First-principles data

formula  space group  system  method  result  experiment
HgCd<sub>3</sub>Te<sub>4</sub>  Cm  -  HSE06  calculated energy gap 0.83 eV  Cd0.75Hg0.25Te (alloy, F-43m): optical gap 1.03 eV (film, electrodeposited, annealed at 300 C, optical absorption)
BiLiO<sub>3</sub>  R-3c  -  SevenNet-0 (machine-learned potential)  volume 12.7 Å^3/atom  -
TaGaSr<sub>2</sub>O<sub>6</sub>  I4/m  uniaxial [001] strain of -3%  PBEsol  lowest zone-centre optic mode frequency (negative when imaginary) -86.53 cm^-1; average high-frequency dielectric constant 4.541; orientationally averaged refractive index in the long-wavelength limit 2.131; optical anisotropy Δn (n<sub>e</sub> − n<sub>o</sub>) 0.005  -
L12 InAg<sub>3</sub>  -  uniaxial [001] strain of +2%  PBE  avg. Fermi velocity v<sub>F</sub> 11.73 10⁵ m/s  -
CoAuLaGe<sub>2</sub>  I-4m2  -  LDA  N(E) within ~0.2 eV of E<sub>F</sub> 0.730 states/eV per atom; spin polarisation in the vicinity of the Fermi level -47.60 %; maximum spin magnetic moment on a single atom 1.144 μB  -
LiNiAl2  Fm-3m  -  PET-OMat-S (machine-learned potential)  formation enthalpy -0.48 eV atom⁻¹  -
Sn<sub>2</sub>ZrHfS<sub>8</sub>  Pm  (001) plane strained biaxially by -1%  PET-OMAD-S+D3(BJ) (machine-learned potential)  volume 20.6 Å^3/atom  -
TaNa<sub>3</sub>S<sub>4</sub>  I-43m  -  r2SCAN  directionally averaged hole effective mass (harmonic mean) 0.865 m₀  -
V2NP  R-3m  -  PBE  crystal density 5.424 g/cc; ⟨d<sub>NN</sub>⟩ 2.148 Å; length of lattice vector a 3.020 Å; cell length c 17.08 Å; mean distance d<sub>avg</sub> of the 3 nearest atoms from the V site 2.023 Å  -
Zn<sub>3</sub>MgO<sub>4</sub>  P3m1  (0001) plane strained biaxially by +1.6%  GLLB-SC  directionally averaged hole effective mass (harmonic mean) 0.932 m₀  -
TiZrBa<sub>2</sub>O<sub>6</sub>  Amm2  (001) plane strained biaxially by -3%  PBE  directionally averaged hole effective mass (harmonic mean) 1.444 m₀  -
AlInN<sub>2</sub>  P3m1  (0001) plane strained biaxially by -0.5%  LAK  directionally averaged hole effective mass (harmonic mean) 0.553 m₀; E(ε) − E(0) 0.850 meV/atom; mean in-plane normal stress in the tension-positive convention -1.718 GPa  -